ZnS (zinc sulfide) (space group P3m1, #156), chlorine-for-sulfur substitution, on the 1a site, fractional coordinates 0, 0, 0.34 by HSE06 => E<sub>c</sub> − ε(+/0) 0.04 eV; vs experiment: ZnS (phase not stated): defect level below the conduction band 0.1 eV (for Cl, donor, Cl on S site)
LaMn<sub>2</sub>O<sub>5</sub> (lanthanum manganese oxide) (space group Pbam, #55), (100)-oriented surface, top layer LaO<sub>2</sub>, then MnO<sub>2</sub> by r2SCAN+U => surface energy γ̄ (mean of top and bottom surfaces) 1.10 J m⁻², E<sub>SS</sub> − E<sub>V</sub> (filled surface states) 0.24 eV, average of the principal surface stresses (mean of both faces, tension positive) -0.5 N/m
Sc<sub>3</sub>Ga<sub>5</sub>O<sub>12</sub> (scandium gallium oxide) (space group Ia-3d, #230), gallium-site vacancy, crystallographic site 24d, x/a = 0.38, y/b = 0, z/c = 0.25 by r2SCAN with HSE06 band edges => ε(3+/2+) − E<sub>v</sub> 0.97 eV, E<sub>c</sub> − ε(3+/2+) 4.47 eV, ε(2+/+) − E<sub>v</sub> 1.59 eV, E<sub>c</sub> − ε(2+/+) 3.85 eV, ε(+/3−) − E<sub>v</sub> 2.11 eV, E<sub>c</sub> − ε(+/3−) 3.34 eV
CaAl3.6Ga0.4O7 (space group C2/c), random alloy by r2SCAN => mean nearest-neighbor Al–O bond distance 1.76 angstrom, mean nearest-neighbor Ga–O bond distance 1.84 angstrom
Tl<sub>4</sub>LaF<sub>7</sub> (thallium lanthanum fluoride) (space group C2/m, #12) by r2SCAN+rVV10 => exfoliation energy normalised by in-plane area 18.8 meV/Å², exfoliation energy 61 meV per atom, E<sub>exf</sub> (unrelaxed layer) 40.9 meV/Å²
Sr2Bi2O2Se3 (space group C2/m), Bi vacancy by r2SCAN with HSE06 band edges (remark: further charges may be stable) => ε(+/2−) − E<sub>v</sub> 0.51 eV, E<sub>c</sub> − ε(+/2−) 1.18 eV, ε(2−/3−) − E<sub>v</sub> 0.67 eV, E<sub>c</sub> − ε(2−/3−) 1.02 eV
GeO (space group Pca2<sub>1</sub>, #29), lithium at an interstitial site, growth conditions most conducive to defect formation by r2SCAN+rVV10 with HSE06 band edges (remark: further charges may be stable) => energy of defect formation with the Fermi level at the gap centre 2.12 eV
α-Al<sub>2</sub>O<sub>3</sub> (space group R-3c, #167), pair made of a nitrogen-for-oxygen substitution and a magnesium-for-aluminum substitution by HSE06 (remark: Mg_Al–N_O(+4) can rearrange into a lower defect; Mg_Al–N_O(+4) may not be converged) => E<sub>b</sub> (positive = bound) for (Mg<sub>Al</sub>-N<sub>O</sub>)<sup>••••</sup> formed from Mg<sub>Al</sub><sup>•</sup> + N<sub>O</sub><sup>•••</sup> 1.87 eV
Ba2Pd(AsO4)2 (space group C2/m), (20-1) surface, ending in Ba over O, from the bulk band edges by HSE06 => E<sub>vac</sub> − E<sub>VBM</sub> 5.6 eV
MgCdO<sub>2</sub> (magnesium cadmium oxide) (space group Cm, #8), magnesium-site vacancy, on the 2a site, fractional coordinates 0, 0, 0 by r2SCAN with HSE06 band edges (remark: further charges may be stable) => ε(−/2−) − E<sub>v</sub> 1.97 eV, E<sub>c</sub> − ε(−/2−) 0.46 eV
BeSeO<sub>3</sub>·H<sub>2</sub>O (space group P2<sub>1</sub>2<sub>1</sub>2<sub>1</sub>, #19), sulfur-for-oxygen substitution, on the 4a site, fractional coordinates 0.21, 0.83, 0.88 by r2SCAN with HSE06 band edges => number of unpaired electrons per defect of charge +2 0.00, number of unpaired electrons per defect of charge +1 1, number of unpaired electrons per defect of charge 0 0.00, number of unpaired electrons per defect of charge -1 1, number of unpaired electrons per defect of charge -2 0.00
fergusonite O<sub>4</sub>TaY (space group C2/c, #15), tantalum-site vacancy by r2SCAN with HSE06 band edges (remark: further charges may be stable) => ε(3+/2+) − E<sub>v</sub> 0.38 eV, E<sub>c</sub> − ε(3+/2+) 5.34 eV, ε(2+/0) − E<sub>v</sub> 1.16 eV, E<sub>c</sub> − ε(2+/0) 4.55 eV, ε(0/−) − E<sub>v</sub> 2.04 eV, E<sub>c</sub> − ε(0/−) 3.67 eV
C<sub>28</sub>H<sub>28</sub>Br<sub>2</sub>Cd<sub>2</sub>N<sub>4</sub>O<sub>10</sub>(101) surface (space group P-1, #2), top layer a half layer of H, then H, O, H, a half layer of H and 2 H, from the bulk band edges by r2SCAN+rVV10 => E<sub>vac</sub> − E<sub>VBM</sub> 5.8 eV
GeSc<sub>4</sub>Se<sub>3</sub>(001) surface (space group I4/mmm, #139), top layer Sc<sub>2</sub>GeSe, then Sc by r2SCAN => electron work function 3.6 eV
Sr2RhSbO6 (space group P21/c), interstitial H by r2SCAN with HSE06 band edges => E<sub>c</sub> − ε(+/0) 0.10 eV
Cl<sub>8</sub>O<sub>3</sub>P<sub>2</sub>Sn(010) surface (space group P-1, #2), top layer Cl, then Cl, Cl and Cl, from the bulk band edges by HSE06 => CBM depth below vacuum 3.5 eV
BaO<sub>8</sub>PdS<sub>2</sub> (space group C2/m, #12), fluorine-for-oxygen substitution, 4i site at (0.36, 0, 0.03) by r2SCAN with HSE06 band edges => number of unpaired electrons per defect of charge +1 0.00, number of unpaired electrons per defect of charge 0 1, number of unpaired electrons per defect of charge -1 0.00
ZnTe, N migration by the interstitial mechanism, zinc-blende, charge -1 by RPA+ on HSE06's orbitals (remark: The final single points moved r2SCAN's barrier by +0.13 eV, so it depends on the k-points, or on which electronic state a run finds; this method missed its lab check) => migration barrier in all three dimensions 0.81 eV
Cu<sub>2</sub>TiSe<sub>3</sub> (copper titanium selenide) (space group P2<sub>1</sub>/m, #11) by r2SCAN+rVV10 => exfoliation energy normalised by in-plane area 19.5 meV/Å², exfoliation energy 64 meV per atom, monolayer ionization energy 5.12 eV, electron affinity (EA) of a single layer 4.80 eV
orthorhombic FeO<sub>3</sub>Tm(001) surface, top layer O, then 2 O and Tm, from the bulk band edges by HSE06 (remark: 4f levels left out) => E<sub>vac</sub> − E<sub>VBM</sub> 6.1 eV
bixbyite O<sub>3</sub>Y<sub>2</sub>, Ag<sub>i</sub> migration, 1+ charge state by HSE06 (remark: this method missed its lab check) => migration barrier in all three dimensions 0.47 eV
LaZn<sub>3</sub>As<sub>3</sub> (lanthanum zinc arsenide) (space group Pnma, #62), antisite zinc on the lanthanum sublattice by r2SCAN with HSE06 band edges => ε(0/−) − E<sub>v</sub> 0.01 eV, E<sub>c</sub> − ε(0/−) 0.44 eV
hexagonal BN, pair made of a magnesium-for-boron substitution and a carbon-for-nitrogen substitution by HSE06 (remark: C_N–Mg_B(-1) has rearranged away from the named sites) => ε(0/−) − E<sub>v</sub> 2.26 eV, E<sub>c</sub> − ε(0/−) 3.29 eV
NbS3 (space group P21/c), N on S's site, site 4e at 0.13 0.07 0.92, in the growth that favours it most by r2SCAN+rVV10 with HSE06 band edges => formation energy E<sub>f</sub> of the defect with charge +1 for a Fermi level at the top of the valence band 1.46 eV, formation energy E<sub>f</sub> of the defect with charge 0 for a Fermi level at the top of the valence band 1.93 eV, formation energy E<sub>f</sub> of the defect with charge -1 for a Fermi level at the top of the valence band 2.85 eV